Simulation summary

crystal; case; theory; result
reaction CH2CCCH2CHC* + O* → CH2CCCHCHC* + OH* on the Ir(211) surface; -; rev-vdW-DF2; "stretched C-H bond length in the TS geometry (bond breaking) 1.39 Å; H···O distance in the TS geometry (bond making) 1.25 Å; TS imaginary mode frequency with a frozen slab (absolute value) 1415 cm-1; Bader charge on the adsorbate in the transition state (net) -1.25 e; E_ZPE(TS) − E_ZPE(IS) -0.15 eV"
reaction Ru(cymene)(chd)* → Ru(cyclo[C(C(CH3)2)CHCHC(CH3)CHCH])(chd)* + H* on Ru(10-11); chd: 1,3-cyclohexadiene, cymene: p-cymene; rev-vdW-DF2; "stretched C-H bond length in the TS geometry (bond breaking) 1.45 Å; TS imaginary mode frequency with a frozen slab (absolute value) 828 cm-1; Bader charge on the adsorbate in the transition state (net) -0.26 e; E_ZPE(TS) − E_ZPE(IS) -0.14 eV"
reaction CH2CHCHO* + O* → CHCHCHO* + OH* on the Cu(111) surface; -; rev-vdW-DF2; "stretched C-H bond length in the TS geometry (bond breaking) 1.44 Å; H···O distance in the TS geometry (bond making) 1.25 Å; TS imaginary mode frequency with a frozen slab (absolute value) 1547 cm-1; Bader charge on the adsorbate in the transition state (net) -1.34 e; E_ZPE(TS) − E_ZPE(IS) -0.16 eV"
conversion of the ring species cyclo[CH2CH2CH2CH2CH2]* to cyclo[CH2CH2CH2CH2CH]* with release of H* onto Rh(211); -; rev-vdW-DF2; "stretched C-H bond length in the TS geometry (bond breaking) 1.43 Å; TS imaginary mode frequency with a frozen slab (absolute value) 634 cm-1; Bader charge on the adsorbate in the transition state (net) 0.11 e; E_ZPE(TS) − E_ZPE(IS) -0.14 eV"
step from cyclo[CH(O)CH2CH2CHCHCH]* and O* (initial state) to cyclo[CH(O)CH2CHCHCHCH]* and OH* (final state) on the Mo(110) facet; -; rev-vdW-DF2; "stretched C-H bond length in the TS geometry (bond breaking) 1.55 Å; H···O distance in the TS geometry (bond making) 1.17 Å; TS imaginary mode frequency with a frozen slab (absolute value) 1174 cm-1; Bader charge on the adsorbate in the transition state (net) -2.33 e; E_ZPE(TS) − E_ZPE(IS) -0.13 eV"